Calculations on tetragonal WO3 (P4/ncc) (+0.75% uniaxial strain along [001]) with DFT-r2SCAN (remark: doubtful) yield a hole effective mass m$_{h}$* harmonically averaged over directions of 1.791 mₑ. Calculations on NaLiPb$_{2}$Cl$_{6}$ (R3) with vdW-DF2 yield a hole effective mass m$_{h}$* harmonically averaged over directions of 2.894 mₑ. With MVS, we obtain for CdAuF5 (P-1) (remark: doubtful) a hole effective mass m$_{h}$* harmonically averaged over directions of 2.028 mₑ. Calculations on MgCd$_{2}$Zn$_{2}$O$_{5}$ (C222$_{1}$) with TPSS (remark: doubtful) yield a hole effective mass m$_{h}$* harmonically averaged over directions of 1.664 mₑ.